Within r2SCAN, Al2BiP (aluminum bismuth phosphide) (I-42d, tetragonal) is found to have a bulk modulus K of 64 GPa.